Within DFT-r2SCAN, Hf₃N₄Ti in Cmmm, orthorhombic is found to have a heat of formation of -1.88 eV atom⁻¹.
Pd9CdIn2 in P-3m1 was studied in MS-B86bl, where its heat of formation equals -0.37 eV atom⁻¹.
Within DFT-HSE06, AuBaCaGa in R3m, rhombohedral (remark: doubtful: it includes the strain energy of another functional's geometry) is found to have a heat of formation of -0.53 eV atom⁻¹.
Within optB86b-vdW, Ba₂Ca₆La₃Sr in I4mm, tetragonal (remark: doubtful: it includes the strain energy of another functional's geometry) is found to have a heat of formation of 0.09 eV atom⁻¹.
Within PET-OMat-S (machine-learned potential), Al₂N₄ScY in P4/mmm, tetragonal is found to have a heat of formation of -1.21 eV atom⁻¹.
Within PBEsol+D3, SeTeZn₂ in R3m, rhombohedral is found to have a heat of formation of -0.48 eV atom⁻¹.
Within DFT-r2SCAN, Hf2MoNi in P4/mmm is found to have a heat of formation of -0.24 eV atom⁻¹.
Within DFT-PBEsol, Al₂CuNiRu in I4mm, tetragonal is found to have a heat of formation of -0.48 eV atom⁻¹.
Within DFT-r2SCAN, As₄GaIn₃ in R3m, rhombohedral is found to have a heat of formation of -0.39 eV atom⁻¹.
TaWMo2N4 in Pmm2 was studied in DFT-PBEsol, where its heat of formation equals -0.67 eV atom⁻¹.
Within MACE-MPA-0 (machine-learned potential), Ba₃Nb₂O₉Sr in P3̄m1, trigonal is found to have a heat of formation of -2.98 eV atom⁻¹.
Within TM, ScTaAg in P4/nmm is found to have a heat of formation of -0.06 eV atom⁻¹.
YHgNS in R-3m was studied in DFT-r2SCAN (remark: doubtful: it includes the strain energy of another functional's geometry), where its heat of formation equals -0.65 eV atom⁻¹.
Lu₅N₄ in R3̄m, rhombohedral was studied in HSE06+D3(BJ), where its heat of formation equals -1.82 eV atom⁻¹.
Within vdW-DF-C09, GaNi₆Si in P4/mmm, tetragonal (remark: doubtful: it includes the strain energy of another functional's geometry) is found to have a heat of formation of -0.39 eV atom⁻¹.
Within AM05, AsCsNa₂ in Fm3̄m, cubic is found to have a heat of formation of -0.23 eV atom⁻¹.
Within mBEEF, MgS₅Zn₄ in R3̄m, rhombohedral (remark: doubtful: it includes the strain energy of another functional's geometry) is found to have a heat of formation of -0.72 eV atom⁻¹.
Within DFT-PBEsol, MoNbTaW in Cmm2, orthorhombic is found to have a heat of formation of -0.08 eV atom⁻¹.
Within optB88-vdW, Al₃AsInN₃ in Pm, monoclinic (remark: doubtful: it includes the strain energy of another functional's geometry) is found to have a heat of formation of -0.90 eV atom⁻¹.
Within rev-vdW-DF2, CaSe3 in Pc (remark: doubtful: it includes the strain energy of another functional's geometry) is found to have a heat of formation of -0.95 eV atom⁻¹.
Al₂GaInSb₄ in P4̄2m, tetragonal was studied in PET-OMat-S+D3(BJ) (machine-learned potential), where its heat of formation equals -0.05 eV atom⁻¹.
Within DFT-PBEsol, Ag₂Cu₂MgSr in P3̄m1, trigonal is found to have a heat of formation of -0.08 eV atom⁻¹.
Within rVV10, ZrCuAl5 in P4/mmm is found to have a heat of formation of -0.27 eV atom⁻¹.
AuO₂Y in P6₃/mmc, hexagonal was studied in MS-PBEl, where its heat of formation equals -2.22 eV atom⁻¹.
Within RPA@r2SCAN, Mo₄Nb in R3̄m, rhombohedral is found to have a heat of formation of -0.09 eV atom⁻¹.
Within SevenNet-l3i5 (machine-learned potential), Bi₂SSn₂Te₄ in Cm, monoclinic is found to have a heat of formation of -0.23 eV atom⁻¹.
Within SevenNet-0 (machine-learned potential), CaNNi in P4₂/mmc, tetragonal is found to have a heat of formation of -0.71 eV atom⁻¹.
Within MS2, Ge₆PbSi in P3m1, trigonal is found to have a heat of formation of 0.17 eV atom⁻¹.
HfCu4ZnAl2 in P4/mmm was studied in DFT-HSE06, where its heat of formation equals -0.21 eV atom⁻¹.
MgN₄WZn₂ in I4̄2m, tetragonal was studied in DFT-PBEsol, where its heat of formation equals -0.54 eV atom⁻¹.
HfAuCd2 in F-43m was studied in DFT (LDA), where its heat of formation equals -0.22 eV atom⁻¹.
Within PET-OMAD-S+D3(BJ) (machine-learned potential), CuInS₄Si in I4̄, tetragonal is found to have a heat of formation of -0.67 eV atom⁻¹.